compound  case  functional  magnetisation integrated within the TiO group's atomic spheres at t = 110.12 fs [μB]  magnetisation integrated within the TiO group's atomic spheres at t = 149.42 fs [μB]  magnetisation integrated within the TiO group's atomic spheres at t = 197.08 fs [μB]
(100) surface of TiN, bare before 8.4 N per nm² were replaced by O  recoil ejection of TiO from the surface, 10.32 eV outward normal kick, whole TiO moiety with shared ligands, anchored by 2 Ti-N, 2 Ti-O and 4 O-Ti bonds, Ti 0.36 Å below the highest atom, 0.71 nm² cell, 0 K, 1 trajectory  r²SCAN molecular dynamics  1.08  1.05  1.16